Computed values

Ag4NiMnAl2O8 in P2/m, temperature: 300, mass of: Al, mass: 58.9 / Boltzmann equation in r2SCAN+U, with Al's mass set to 58.9 (remark: without scattering by spins) / b-axis κ_L at 300 K (r2SCAN+U, phonon BTE, one element's mass altered) 26.13 W/mK / c-axis lattice thermal conductivity at 300 K from the Boltzmann transport equation in r2SCAN+U with the atomic mass of one element modified 27.94 W/mK
ordered PdI1.5Br0.5 in P-4 / an optimally tuned hybrid (PBE-based, with a spin-orbit correction) / computed smallest vertical gap minus fundamental gap at the optimally tuned hybrid level 0.00 eV
K5CuO2(O2) in Cccm / r2SCAN+U / net spin moment 0.0 μ_B/atom
Hg3V2O6 in P-1 / r2SCAN / mean atomic volume 15 Å3/atom